First-principles data

[hybrid DFT (HSE06)] GaSb, substitutional Sc on the Ga site (ScGa): only stable charge = 0.00 e